Computed values

BeHgGeSe4 [I-4]; DFT-r2SCAN; unit-cell parameter a: 5.724 Å; lattice constant c: 10.40 Å; density ρ: 5.832 g/cc; average nearest-neighbor distance: 2.334 Å